{"formula": "the gas-phase reaction Hf(CH3)2Cp2 → Hf(CH2)Cp2 + CH4", "xc": "r2SCAN+rVV10//PBE0-D3(BJ)", "remark": "the same calculation in ωB97M-V missed its lab check on main-group barriers; the saddle lies below the separated products", "activation enthalpy at 298 K (one step) [kJ mol⁻¹]": 162.2}
{"formula": "the aqueous cleavage of the Si-O bond of SiF3-OSiH3 (a cluster model of SiO2) by acid hydrolysis with H3O⁺", "case": "3 further explicit waters, etchant at 1 mol/L, associative path", "xc": "ωB97M-V/SMD//B3LYP-D4", "remark": "this method missed its lab check; probably too high, as the hydronium must stay beside the bond", "Gibbs energy change ΔG for forming the prereaction complex from the separated reactants at 25 °C [kJ mol⁻¹]": 34.6, "Gibbs free energy difference ΔG at 25 °C of transition state 1 (Si-O formation accompanied by H transfer) with respect to the sum of the isolated reactants [kJ mol⁻¹]": 56.7, "relative Gibbs energy of intermediate 1 (adduct, 25 °C, separated reactants = 0) [kJ mol⁻¹]": 49.6, "ΔG of TS2 vs. separated reactants (H transfer, 25 °C) [kJ mol⁻¹]": 67.0, "second-intermediate free energy referenced to the free reactants (adduct, 25 °C) [kJ mol⁻¹]": 59.3, "free energy of the H-transfer transition state TS3 relative to the isolated reactants at 25 °C [kJ mol⁻¹]": 60.9}
{"formula": "polar orthorhombic (Pca21) ZrO2 with La on 6.25% of the cation sites and compensating vacancies on 1.56% of the O sites, with the dopants filling adjacent cation planes in turn, normal to the polar phase's b axis", "case": "stress-free, Zr30La2O63 cell, uniform polarization reversal with the polar and spacer layers swapping roles", "xc": "r2SCAN+rVV10", "mean anion travel with respect to the cation sublattice [Å]": 0.516, "path-averaged dynamical charge of the anion [e]": -1.96}
{"formula": "fluorinated wurtzite ZnO(10-10), with 11.9 F per nm²", "case": "reaction Zn* + PMe3(g) → Zn(PMe3)* at a top Zn atom (originally bonded to 4 F and 1 O), 1.34 nm² cell", "xc": "RPBE//r2SCAN+rVV10", "remark": "not checked against measurements; a state may be metastable; the surface is metastable, as it has a lower form", "reaction energy ΔE for taking up the ligand [eV]": 0.20}
{"formula": "chain-C6 adsorbed on Rh(111)", "case": "chain-C6: a chain of bare carbon atoms", "xc": "rev-vdW-DF2", "remark": "this method missed its lab check", "E_form using CH4 gas and H2 gas as references [eV]": 10.07}
{"formula": "β-silicon nitride", "case": "interstitial Ir (Ir_i), total magnetization (μB): 0 for q = -1, 1 for q = -2", "xc": "DD-r2SCAN", "remark": "one charge is never the lowest (negative U); such values missed their lab check", "FWHM at 0 K of the luminescence from hole capture by a centre of charge -2 [eV]": 0.43}
{"formula": "orthorhombic AlHf", "sg": "Cmcm, No. 63", "case": "interstitial N (N_i)", "xc": "DFT (PBEsol)", "remark": "not checked against measurements", "ΔE_f relative to the most stable N site (Hf-rich limit set by E_f = 0 for a native defect) [eV]": 0.00, "ΔE_f relative to the most stable N site (Al-rich limit set by E_f = 0 for a native defect) [eV]": 0.00, "formation energy relative to the most stable N site, at the midpoint of the chemical potential range [eV]": 0.00}
{"formula": "clean Ru(0001) surface", "case": "loss peak (mostly the C-H stretch of CH2 bonded to C and three Ru; the higher in wavenumber of 2 such) in the infrared difference spectrum (after less before, reacting groups only, field normal to the surface, 20 cm-1 line width) of the step Et* + H* → C2H6 (earlier: C2H6 dissociates at a bond to H), computational cell 1.0 nm² in area", "xc": "r2SCAN+rVV10", "remark": "such values missed their lab check in r2SCAN+rVV10; the product may have lower forms", "harmonic frequency ω [cm⁻¹]": 2403}